Calculated properties

* ScGaIn2O6 (R3, #146): DFT-PBE (remark: doubtful: it includes the strain energy of another functional's geometry) energy of mixing from ScInO3 and GaInO3 in the R-3 structure 11.42 meV/atom